First-principles data

[HSE06 hybrid DFT] wurtzite GaN (P63mc), Mg-Li pair (Mg_Ga–Li_Ga), charge -1, spin 1, about Cs symmetry, nucleus: Ga with 4 N at 1.90 to 1.96 Å, 3.93 Å from the atom with the most spin, mean of 2 alike: quadrupole coupling eQVzz/h of ⁶⁹Ga = 19.1 MHz, field-gradient asymmetry η = 0.63, net spin on the atom (in its Voronoi cell) = -0.006 electrons, net s spin on the atom (in its PAW sphere) = -0.005 electrons, net p spin on the atom (in its PAW sphere) = -0.011 electrons, net d spin on the atom (in its PAW sphere) = 0.009 electrons
[PBEsol on HSE06 geometries] β-Ga2O3, Li incorporated on the Ga sublattice, charge 0, spin 1, on the Ga site with 4 O at a mean 1.84 Å, about C1 symmetry, nucleus: Ga with 6 O at 1.93 to 2.06 Å, 2.02 Å from the atom with the most spin, mean of 2 alike: quadrupole coupling eQVzz/h of ⁶⁹Ga = 11.3 MHz, net spin on the atom (in its Voronoi cell) = -0.006 electrons